DFT results

We ran rVV10 on RhInBr₆ [#5] and found that its calculated smallest direct gap is 1.416 eV.